We ran r2SCAN+rVV10 on Cs2LaInCl6 in P21/c and found that its absolute value of the nuclear quadrupole coupling constant of lanthanum is 10.5 MHz, its highest nuclear quadrupole resonance frequency of lanthanum is 2.20 MHz, its V_zz at the In nucleus is 1.41 ×10²¹ V/m², its In quadrupolar asymmetry parameter η_Q is 0.21, its absolute value of the nuclear quadrupole coupling constant of indium is 26.4 MHz and its highest nuclear quadrupole resonance frequency of indium is 4.38 MHz.
We ran r²SCAN on tetragonal CaNiCuGe2 in I-4m2 and found that its absolute value of the nuclear quadrupole coupling constant of nickel is 1.11 MHz, its highest nuclear quadrupole resonance frequency of nickel is 0.554 MHz, its V_zz at the Cu nucleus is 0.99 ×10²¹ V/m², its Cu quadrupolar asymmetry parameter η_Q is 0.00, its absolute value of the nuclear quadrupole coupling constant of copper is 5.29 MHz and its highest nuclear quadrupole resonance frequency of copper is 2.64 MHz.
We ran r²SCAN on tetragonal Y3Co2B2N3 in I4/mmm and found that its absolute value of the nuclear quadrupole coupling constant of boron is 0.737 MHz and its highest nuclear quadrupole resonance frequency of boron is 0.368 MHz.
When monoclinic V8CrMn2 in C2/m is calculated with r²SCAN, the absolute value of the nuclear quadrupole coupling constant of manganese is 16.8 MHz and the highest nuclear quadrupole resonance frequency of manganese is 4.84 MHz.